{"compound": "AlB2-type YSi2 (11-20) on MoO3 (100)", "method": "r2SCAN+rVV10", "remark": "this method failed a lab check: work of separation", "work of separation (WoS) [J m-2]": 2.29}
{"compound": "Pm-3m SrMg(100) on P-4m2 Ga2AsP(100) [zincblende (110)]", "method": "r2SCAN+rVV10", "remark": "this method failed a lab check: work of separation", "work of separation (WoS) [J m-2]": 1.81}
{"compound": "P4/nmm ZrSiS(001) on I4/mmm ZrAl3(001)", "method": "r2SCAN+rVV10", "work of separation (WoS) [J m-2]": 1.27, "minimum distance across the interface d_min [Å]": 2.51, "work function of the film minus that of the substrate [eV]": 0.64}
{"compound": "Hf2N2S (0001) on BP (110)", "method": "r2SCAN+rVV10", "work of separation (WoS) [J m-2]": 1.66, "minimum distance across the interface d_min [Å]": 1.52, "interface dipole potential step ΔV [eV]": -1.15}
{"compound": "CdZnTe2 (100) [zincblende (110)] on BaSb2O6 (10-11)", "method": "r2SCAN+rVV10", "work of separation (WoS) [J m-2]": 0.39, "minimum distance across the interface d_min [Å]": 2.26, "interface dipole potential step ΔV [eV]": 0.13}
{"compound": "In (101) on WN (0001)", "method": "r2SCAN+rVV10", "work of separation (WoS) [J m-2]": 3.21, "minimum distance across the interface d_min [Å]": 2.71, "work function of the film minus that of the substrate [eV]": -1.30}
{"compound": "ZrTe2 (0001) on LiI (110)", "method": "r2SCAN+rVV10", "remark": "this method failed a lab check: work of separation", "work of separation (WoS) [J m-2]": 0.19}
{"compound": "Ima2 Ca2Ga2O5(010) on Pbcn CaNb2O6(010)", "method": "r2SCAN+rVV10", "work of separation (WoS) [J m-2]": 1.86, "minimum distance across the interface d_min [Å]": 1.91, "interface dipole potential step ΔV [eV]": -0.26}